crystal, symmetry, case, method, remark, result
Sc2ZrCo3, P4/mmm, -, GGA-PBEsol, -, density of states within about 0.4 eV of the Fermi level 0.657 states/eV per atom; spin polarisation near the Fermi level 11.07 %; largest spin moment on one atom 0.561 μB
Nb2RuIr9, P4/mmm, "neutral Ru vacancy, 48 atoms per supercell", r²SCAN, -, density of states within about 0.4 eV of the Fermi level 0.655 states/eV per atom
Ba3ZrRu2O9, P63/mmc, -, PBEsol+U, -, density of states within about 0.4 eV of the Fermi level 0.482 states/eV per atom
ZrTiCu, P4/nmm, "substitutional Ag impurity at the Ti site, 1 in every 8 substituted", r²SCAN, -, density of states within about 0.4 eV of the Fermi level 0.883 states/eV per atom
HfRhAs, Pnma, -, MGGAC, doubtful, density of states within about 0.4 eV of the Fermi level 0.215 states/eV per atom
LaYAgAl, P4mm, "substitutional Pb impurity at the Al site, 1 in every 8 substituted", r²SCAN, -, density of states within about 0.4 eV of the Fermi level 0.652 states/eV per atom
dichromium triselenide (Cr2Se3), P-31c, "substitutional Co impurity at the Cr site (site 2 of 3), 1 in every 16 substituted", GGA-PBEsol, -, density of states within about 0.4 eV of the Fermi level 0.425 states/eV per atom; spin polarisation near the Fermi level 62.06 %; net spin moment of the cell 44.99 μB; largest spin moment on one atom 2.955 μB
layered perovskite distrontium ruthenate, -, "substitutional As impurity at the O site (next to 1 Ru), 1 in every 20 substituted", r²SCAN, -, density of states within about 0.4 eV of the Fermi level 0.586 states/eV per atom